DFT results

formula; space group; method; remark; enthalpy of mixing ΔH_mix from the Imma end members MgZnSnO4 and CdZnSnO4 [meV/atom]
MgCdZn2Sn2O8; C2/m; PBEsol+U; doubtful: it includes the strain energy of another functional's geometry; 11.04